Simulation summary

Bi(BF₄)₃ [P6₃/m, no. 176], electrons by HSE06+SOC (remark: The electrons are so heavy that they may hop rather than move in bands, which the calculation assumes) → (S²σ/τ)_max at T = 300 K 8.8 ×10¹⁰ W/(m K² s), (S²σ/τ)_max at T = 600 K 7.4 ×10¹⁰ W/(m K² s), (S²σ/τ)_max at T = 900 K 5.7 ×10¹⁰ W/(m K² s)
Cu₂CdGeTeS₃ [Cm, no. 8], at 300 kelvin by r2SCAN meta-GGA → κL along a in a single 100 nm grain 1.9 W/m·K, κL along b in a single 100 nm grain 1.9 W/m·K, lattice thermal conductivity along the c axis within a single 100 nm grain 1.6 W/m·K
La₂MgPtO₆ [P2₁/c, no. 14] by r2SCAN meta-GGA → Raman shift of the strongest line 675 1/cm, integrated intensity of the strongest Raman line as a percentage of the total 26, scattering efficiency of the most intense Raman band 410 ×10⁻⁹ per cm per sr, Raman efficiency (total) 1600 ×10⁻⁹ per cm per sr, ⟨ε∞⟩ 5.03
Li₄TaN₃ [Ibca, no. 73], at 300 kelvin by r2SCAN meta-GGA → lattice thermal conductivity κL 6.5 W/m·K, isotopically pure lattice thermal conductivity 6.6 W/m·K, lattice thermal conductivity of a polycrystal with 100 nm grains 4.2 W/m·K, phonon thermal diffusivity Dph 2.3 mm²/s, CV 2.81 MJ/(m³ K), anharmonic phonon linewidth as a percentage of phonon frequency (weighted by heat capacity) 1.8
IrIn3 [Pnma], at 300 K by r2SCAN meta-GGA (remark: metallic, and in good metals electrons carry most of the heat; the lattice part leaves out scattering by electrons, so may be too high) → lattice thermal conductivity κL 2.1 W/m·K, isotopically pure lattice thermal conductivity 2.1 W/m·K, lattice thermal conductivity of a polycrystal with 100 nm grains 1.5 W/m·K, phonon thermal diffusivity Dph 1.1 mm²/s, CV 1.93 MJ/(m³ K), anharmonic phonon linewidth as a percentage of phonon frequency (weighted by heat capacity) 2.3
SrPdF₄ [I4/mcm, no. 140] by r2SCAN meta-GGA (remark: By 300 K the gap moves by over half of itself, which is too much for a theory of second order) → valence band edge slope dE_v/dT at 300 K with fixed lattice parameters 1.13 meV/K, shift of the valence band top due to zero-point vibrations in a fixed cell 401 meV, VBM renormalization at 300 K without thermal expansion 610 meV
aluminum monoxycarbide [R-3m, no. 166] by r2SCAN meta-GGA → rate of change of band-gap energy with temperature at 300 K -0.42 meV/K, zero-point renormalization of the band gap -393 meV, band-gap renormalisation ΔEg at T = 300 K -449 meV, change in band gap from 0 to 300 K -56 meV, ⟨ε∞⟩ 5.40
Sr₂DySbO₆ [P2₁/c, no. 14] by r2SCAN meta-GGA → u_rms(Sr) along a at 298 K 0.084 Å, root-mean-square displacement of strontium atoms along b at 298 K 0.087 Å, root-mean-square displacement of strontium along the c axis at 298 K 0.085 Å, u_rms(Dy) along a at 298 K 0.060 Å, root-mean-square displacement of dysprosium atoms along b at 298 K 0.060 Å, root-mean-square displacement of dysprosium along the c axis at 298 K 0.061 Å